When Fe$_{17}$V$_2$O$_4$(PO$_4$)$_{11}$ [P1] is calculated with r²SCAN+U, the highest magnetic moment on any atom is 3.50 Bohr magnetons, the saturation magnetic polarisation J$_s$ is 0.01 T and the energy of the lowest non-ferromagnetic order relative to the ferromagnetic state is -13 meV per magnetic atom.
We ran r²SCAN on Th$_7$Co$_4$Si$_9$ [P$\bar{6}$] and found that its highest magnetic moment on any atom is 1.17 Bohr magnetons, its saturation magnetic polarisation J$_s$ is 0.00 T, its abs((N_↑ − N_↓)/(N_↑ + N_↓)) at E$_F$ is 0.00 % and its energy of the lowest non-ferromagnetic order relative to the ferromagnetic state is -13 meV per magnetic atom.
When TiTaO4 [P21] is calculated with SCAN (remark: the magnetic order is undecided), the highest magnetic moment on any atom is 0.59 Bohr magnetons, the saturation magnetic polarisation J$_s$ is 0.19 T and the energy of the lowest non-ferromagnetic order relative to the ferromagnetic state is 2 meV per magnetic atom.
We ran r²SCAN+U on cubic perovskite AgNiF$_3$ [Pm$\bar{3}$m] and found that its highest magnetic moment on any atom is 1.73 Bohr magnetons, its saturation magnetic polarisation J$_s$ is 0.00 T and its energy of the lowest non-ferromagnetic order relative to the ferromagnetic state is -80 meV per magnetic atom.
When La$_2$Tl [Pnma] is calculated with r²SCAN, the highest magnetic moment on any atom is 0.41 Bohr magnetons, the saturation magnetic polarisation J$_s$ is 0.12 T, the abs((N_↑ − N_↓)/(N_↑ + N_↓)) at E$_F$ is 68 % and the energy of the lowest non-ferromagnetic order relative to the ferromagnetic state is 18 meV per magnetic atom.
When Gd$_3$In$_5$ [Cmcm] is calculated with r²SCAN, the highest magnetic moment on any atom is 7.29 Bohr magnetons, the saturation magnetic polarisation J$_s$ is 0.00 T, the abs((N_↑ − N_↓)/(N_↑ + N_↓)) at E$_F$ is 0.00 % and the energy of the lowest non-ferromagnetic order relative to the ferromagnetic state is -27 meV per magnetic atom.
When Lu$_4$Co$_7$Ga [P$\bar{3}$m1] is calculated with r²SCAN, the highest magnetic moment on any atom is 1.69 Bohr magnetons, the saturation magnetic polarisation J$_s$ is 0.60 T, the abs((N_↑ − N_↓)/(N_↑ + N_↓)) at E$_F$ is 11 % and the energy of the lowest non-ferromagnetic order relative to the ferromagnetic state is 5 meV per magnetic atom.
We ran r²SCAN on Gd2NH3 [Pn-3m] and found that its highest magnetic moment on any atom is 6.86 Bohr magnetons, its saturation magnetic polarisation J$_s$ is 0.00 T and its energy of the lowest non-ferromagnetic order relative to the ferromagnetic state is -2 meV per magnetic atom.